First-principles data

According to B2GP-PLYP-D3(BJ)//ωB97X-D3(BJ), the gas-phase dissociative ionization e⁻ + Ru(EtCp)Et(CO)2 → Ru(EtCp)Et(CO)⁺ + CO + 2 e⁻ (remark: not checked against measurements) has a thermochemical threshold Eth(0 K) of 8.69 eV.

According to PBE0-D3(BJ)/SMD//B3LYP-D4, the breaking of the Si–O bond by an aqueous HF2⁻ ion in a Si(NHSiH3)2(OH)-OSiH3 cluster representing silicon oxynitride (extra explicit waters: 3, etchant: 1 M, mechanism: associative) (remark: this method missed its lab check; the change with temperature is unreliable) has a log10 of the per-bond transition state theory rate in s⁻¹ at 80 °C in 1 M etchant of 3.2.

At the ωB97M-V/SMD//B3LYP-D4 level, the second intermediate in the aqueous cleavage of the Si-N bond of Si(NH2)3-N(SiH3)2 (a cluster model of silicon nitride) by two HF (3 further explicit waters, etchant at 1 mol/L, its parts already together, associative path; at this point: adduct) shows a Si-N Wiberg bond order (bond to the leaving group) of 0.70, a partial charge on the central Si from IAO population analysis of 1.78 e, an IAO charge on the leaving N of -1.34 e and a Wiberg index of the Si–F bond just formed of 0.57.

According to r2SCAN with a full core hole, an O atom (of a hydroxyl; neighbours Zn at 1.99 Å (which has 4 O), Zn at 2.03 Å (4 O), Zn at 2.09 Å (4 O); H at 0.967 Å; 0.97 Å from the defect) at interstitial H (charge +1; as a hydroxyl; nearest metals Zn at 2.5 Å, Zn at 2.5 Å, Zn at 2.5 Å, Ga at 3.2 Å and Ga at 3.2 Å) in amorphous mixed oxide of indium, gallium and zinc in the atomic proportions 1:2:1 (spectral broadening 1 eV, measured ZnO peak used as the energy calibration standard) (remark: such values missed their lab check; a learned potential made the glass) has an O K-edge XANES onset energy at σ = 0.25 Mb of 533.68 eV, an O K-edge absorption centroid position in the 528–548 eV window of 539.42 eV, a X-ray absorption peak energy Ep (O K edge, 1st of 2 peaks) of 536.6 eV and a position of the 2nd of 2 oxygen K-edge absorption peaks of 544.0 eV.

At the r2SCAN with HSE06 band edges level, iron replacing aluminum in Al3YN4 (Cm) (ordered alloy, Wyckoff position 2a, neighbors: 4 N, mean distance 1.96 Å, optimal growth conditions for incorporation on this site, element-referenced chemical potentials Fe: 0 eV, Al: -2.23 eV) (remark: the host itself is unstable; the chemical potentials are unsure; not checked against measurements) shows a defect formation energy with EF halfway between the VBM and CBM of 0.70 eV.

At the r2SCAN on r2SCAN+rVV10 geometries level, a Cl atom (bonded to Mo, and to 3 Co of the surface; one of 2 alike) of intact adsorbed MoCl5 on clean Co(0001) surface (adsorbed at an areal density of 1.19/nm²) (remark: at best metastable, as a reacted form is lower) shows a ground-state Bader charge of Cl of -0.55 e, a Bader charge of Cl with the core hole (hole charge included) of -0.05 e, an increase in the adsorbate's Bader electron population with the core hole (an overestimate of the charge transfer) of 0.63 and a max–min spread in initial-state Cl 2p3/2 chemical shifts among like atoms of 0.09 eV.

At the ωB97X-D3(BJ) level, gaseous MoCp2F⁺ (singlet, cation of: bis(cyclopentadienyl)fluoromolybdenum) shows a Hirshfeld charge on Mo of 0.63 e, a Hirshfeld fragment charge of each Cp of 0.30 e and a Hirshfeld charge on F of -0.23 e.

According to DFT (PBEsol), F on O's site in monoclinic HfO2 (P21/c) (threefold O site, charge -1) (remark: sensitive to a small gap between the defect's levels) has a k_stretch(F–Hf) for the nearest Hf of 3.4 eV/Å², a k_stretch(F–Hf) for the 2nd closest Hf atom to F of 2.7 eV/Å², a k_stretch(F–Hf) for the 3rd nearest Hf of 0.9 eV/Å², a k_stretch(F–O) for the nearest O of 3.5 eV/Å² and a k_stretch(F–O) for the 2nd closest O atom to F of 3.3 eV/Å².

According to r2SCAN+rVV10, the reaction [C5H13O2Si]* + Ru(PhEt)(Et-chd) → [C5H13O2Si]Ru(PhEt)* + Et-chd (Ru(PhEt)(Et-chd) = (1-ethyl-1,4-cyclohexadiene)(ethylbenzene)ruthenium) at a full inhibitor layer of trimethoxy(propyl)silane (bound by Si(nPr)(OMe)3 + H* → SiC5H13O2* + CH4O; 2.8 per nm²) on amorphous SiO2 with 4.1 OH/nm² (in-plane cell area 1.45 nm²) (remark: not checked against measurements; from a constrained structure, not a true saddle; one patch of a glass that a learned potential made; the constraint may raise the top; the slab has a lower form; the true top may be higher) has a transition-state energy relative to the separated reactants of 2.30 eV.

At the r2SCAN meta-GGA level, an O atom (bonded to 4 Zn; 2.90 Å from the defect) at interstitial H (charge +1; as a hydroxyl; nearest metals Zn at 2.3 Å, Zn at 2.4 Å, Zn at 2.5 Å, Zn at 2.6 Å and In at 2.7 Å) in amorphous In-Ga-Zn oxide (In:Ga:Zn = 1:1:4) (remark: not checked against measurements; a learned potential made the glass; without the cell's charged background, about 0.2 eV higher per unit of positive charge; with the core hole its sign may differ) shows an initial-state O 1s core-level shift (CLS) from the mean O binding energy in the defect-free film of 0.04 eV and an O 1s BE shift (initial state only, same atom, defective minus pristine) of 0.04 eV.

At the PBE0-D3(BJ)//ωB97X-D3(BJ) level, RhCl(CO)2 + HCOOH → Rh(HCOO)(CO)2 + HCl (gas-phase protonolysis) (remark: the same calculation in ωB97M-V missed its lab check on activation energies; the saddle lies below the separated products) shows an enthalpy of activation at 298 K (singlet pathway, from separated reactants) of -32.4 kJ mol⁻¹.

At the rev-vdW-DF2 level, Zr on W's site beside O on Se's site in free-standing monolayer 2H-WSe2 (remark: such values missed their lab check) shows an E(0/1-) - E_VBM of 0.52 eV, an E_CBM - E(0/1-) of 1.08 eV, an ε(0/-1) vs. vacuum of -4.79 eV, an E(1-/2-) - E_VBM of 1.46 eV, an E_CBM - E(1-/2-) of 0.14 eV and an ε(-1/-2) vs. vacuum of -3.86 eV.

According to DFT (PBEsol), (11-23)[1-100] STGB in hcp Zr (remark: not checked against measurements; a lower structure may exist; may depend on the cell's size; the boundary is a wide layer) has a separation work of 3.21 J/m2.

According to harmonic transition-state theory on optB88-vdW//rev-vdW-DF2, the surface reaction CH2N(a) → CH2(a) + N(a) on the Si termination of TiSi(210) (unit cell axes b < c < a) (remark: the same calculation in rev-vdW-DF2 missed its lab check on barriers) has a log₁₀ of the forward rate constant kf (s⁻¹) at 200 °C of -2.6, a log₁₀ of the forward rate constant kf (s⁻¹) at 300 °C of 0.2, a log₁₀ of the forward rate constant kf (s⁻¹) at 400 °C of 2.1 and a log10 of the backward rate constant in site⁻¹ s⁻¹ at 300 °C and unit coverages of -4.0.

At the HISS level, Au on Si's site next to In on Si's site in diamond cubic Si (Fd-3m) (net spin 1 μB at charge -1 and 0 μB at charge -2) (remark: such values missed their lab check) shows a ΔE_rel at q = -1, initial geometry q = -2 of 0.15 eV, a Huang–Rhys factor S for relaxation in charge state -1 from the geometry of charge state -2 of 10, a ħΩ (charge -1, -1/-2 configuration coordinate) of 15 meV, a ΔE_rel at q = -2, initial geometry q = -1 of 0.15 eV, a Huang–Rhys factor S for relaxation in charge state -2 from the geometry of charge state -1 of 9.9 and a ħΩ (charge -2, -1/-2 configuration coordinate) of 15 meV.

According to PBEsol on r2SCAN+rVV10 geometries, a shorted capacitor of polar (Pca21) Hf0.5Zr0.5O2 (111) between Ru(0001) electrodes (6 cation planes thick, ordered alloy, hcp Ru strained to fit the film, abrupt single-domain model, polarization counted from cubic fluorite, with 1/2 O removed and 1/2 N added for each outermost cation at its top interface, polarized toward the top interface) (remark: not checked against measurements) has a top-contact Schottky barrier for electrons minus that of the stoichiometric contact of -0.35 eV.

At the PBEsol on r2SCAN geometries level, Al on Ti's site in amorphous TiSi (mean over sites) (remark: not checked against measurements; a learned potential made the glass; some hops end in hardly any well; some hops differ from the host atom's; sites were chosen for an easy hop of the host's atom) shows an activation energy offset from titanium self-diffusion by vacancy hopping (migration energy difference minus vacancy binding energy) of -0.58 eV.

At the r2SCAN+rVV10 level, atomic Cl adsorbed on bare NiSi(010), in the setting Pnma, whose b is the shortest axis (areal density of adsorbates: 0.89 nm⁻²) (remark: not checked against measurements; the thin slab distorts; the surface is metastable, as it has a lower form) shows an adsorbate binding energy Eb (more negative = stronger binding) of -3.91 eV and an Ead referenced to 0.5 Cl2 of -2.60 eV.

At the transition-state theory with Eckart tunneling on r2SCAN-D4//ωB97X-D3(BJ) level, the vapor-phase oxidative addition (OA) step MoI4 + HCl → MoHClI4 (remark: the same calculation in ωB97M-V missed its lab check on rates; needs a change of spin, so may be far slower; may be far slower at low pressure; a path in another spin may be far faster) shows a log10 of the high-pressure rate constant k∞ (cm³ molecule⁻¹ s⁻¹) on the singlet potential energy surface at T = 100 °C of -28.7, a log10 of the high-pressure rate constant k∞ (cm³ molecule⁻¹ s⁻¹) on the singlet potential energy surface at T = 200 °C of -25.3, a log10 of the high-pressure rate constant k∞ (cm³ molecule⁻¹ s⁻¹) on the singlet potential energy surface at T = 300 °C of -23.1 and a log10 of the high-pressure rate constant k∞ (cm³ molecule⁻¹ s⁻¹) on the singlet potential energy surface at T = 400 °C of -21.5.

According to DFT-LDA, polar orthorhombic Hf0.5Zr0.5O2 with Ce substituting for 6.25% of the cations ((111) film, biaxial strain ε = 0%, one quasi-random cation arrangement in a Hf15Zr15Ce2O64 cell) (remark: not checked against measurements) has a unit-cell parameter a of 5.209 angstrom, a unit-cell dimension along the b axis of 5.031 angstrom and a c lattice parameter of 5.047 angstrom.

At the r2SCAN-D4/SMD//B3LYP-D4 with no outer waters and a literature proton hydration energy level, the dissociation of [Ru(C2O4)(H2O)4]⁺ into [Ru(C2O4)(OH)(H2O)3] and H⁺ in aqueous solution (ligand, in any protonation state: oxalate) (remark: the same calculation in ωB97M-V/SMD missed its lab check; the method's mean absolute error on like measurements is 4.0 log units) shows a pKa value at 25 °C of -1.4.

According to rev-vdW-DF2, an ordered monolayer of the sulfonic acid C10H5F17O3S (R-SO3H → RSO3* + ½ H2, R = 1H,1H,2H,2H-perfluorodecyl) on bare W(110) surface (coverage 2.83 molecules nm⁻², 1 per surface cell) (remark: this kind of calculation missed its lab check; such changes were mostly too negative) has a change in work function after coating (Δφ) of -1.98 eV.

According to a collision-limit estimate on ωB97M(2)//PBE0-D3(BJ), the gas-phase reaction Mo(C2H4)(CO)5 → Mo(CO)5 + C2H4 (remark: not checked against measurements) has a log₁₀ of the upper-bound high-pressure-limit rate coefficient in s⁻¹ at 200 °C of 4.0, a log₁₀ of the upper-bound high-pressure-limit rate coefficient in s⁻¹ at 300 °C of 6.4 and a log₁₀ of the upper-bound high-pressure-limit rate coefficient in s⁻¹ at 400 °C of 8.1.

According to PBE0-D3(BJ)//ωB97X-D3(BJ), the electron-induced heterolytic dissociation Cu(CO)3 → Cu(CO)2⁻ + CO⁺ in the gas phase (remark: not checked against measurements) has a thermochemical threshold Eth(0 K) of 14.01 eV.